PET-MAD-S 1.6 (machine-learned potential) run on Sr2Ag8ZnHg (P-6m2) finished: heat of formation = -0.19 eV/atom
HSE06 hybrid DFT run on Mg2Ga2O5 (R3m) finished: heat of formation = -2.25 eV/atom